{"compound": "molybdenum disilicide (MoSi2)", "space_group": "#62", "system": "(100) slab, top layer Si, then Si and 2 Mo", "method": "r2SCAN meta-GGA", "work function φ [eV]": 5.01, "experimental value": "MoSi2 (I4/mmm): work function 4.73 eV"}
{"compound": "Mo3S4", "space_group": "P-1", "system": "(10-1) surface, ending in 2 S over Mo", "method": "r2SCAN meta-GGA", "work function φ [eV]": 4.86}
{"compound": "YbPd2Ge2(001) surface", "space_group": "#139", "system": "top layer Ge, then 2 Pd", "method": "r2SCAN meta-GGA", "work function φ [eV]": 4.46}
{"compound": "Y6In2O(110) surface", "space_group": "#225", "system": "top layer a half layer of Y, then Y2In2O", "method": "r2SCAN meta-GGA", "work function φ [eV]": 2.77}
{"compound": "Y8P3Te4S(01-12) surface", "space_group": "#166", "system": "top layer 2 Y, then P2Te2", "method": "r2SCAN+rVV10", "work function φ [eV]": 3.02}
{"compound": "Hg3TeS2", "space_group": "Cc", "system": "(110) surface, ending in Hg over S and Hg", "method": "r2SCAN+rVV10", "work function φ [eV]": 4.43}
{"compound": "LaFeRhGe2(101) surface", "space_group": "#119", "system": "top layer a half layer of La, then Rh", "method": "r2SCAN meta-GGA", "work function φ [eV]": 2.95}
{"compound": "MgAlSi(001) surface", "space_group": "#62", "system": "top layer Mg, then Si", "method": "r2SCAN meta-GGA", "work function φ [eV]": 3.77}